Simulation summary

Compound; Space group; Case; Theory; Remark; Result
orthorhombic Y2S3; No. 70; (100)-oriented surface; r2SCAN+rVV10; -; γ_surf 0.67 J/m2
monoclinic NaY14Ga3S12; No. 8; (301)-oriented surface; DFT-r2SCAN; on the second side of (301), N next to Y, H to Ga and Y; "ΔE‡_diss(NH3*, r²SCAN) 0.91 eV; E_TS for NH3 dissociation in r2SCAN -0.08 eV; E_ads(dissociated NH3, adjacent fragments, r2SCAN) -1.03 eV"
monoclinic Ag3NiF6; No. 14; -; r2SCAN+U; -; "maximum local magnetic moment 1.68 μB; saturation magnetization 0.09 T; magnetic energy difference ΔE = E_other − E_FM (lowest-energy other order) 2 meV per magnetic atom"
tetragonal CsAgS; No. 129; -; DFT-HSE06; -; calculated E_g 1.96 eV
HfV2Ga4; I4/mmm; (112) surface; DFT-r2SCAN; -; work function Φ 4.46 eV
Y2TeSe; R3m; (01-12) surface; RPBE; on the Y side of (01−12), next to Y; "RPBE activation energy for N2 dissociation from the gas phase 0.17 eV; RPBE activation energy for N2* dissociation 1.46 eV; N2 dissociation TS energy (RPBE) 0.17 eV; dissociative chemisorption energy of N2 with fragments on neighbouring sites at the RPBE level -3.41 eV"
tetragonal NaSrGaTeO6; No. 82; -; DD-r2SCANH with spin-orbit coupling; -; DD-r²SCANH E_g(min. direct) − E_g(fundamental) 0.00 eV
MgSn3O7; Cc; -; HSEsol; -; magnetization M 0.00 Bohr magnetons per atom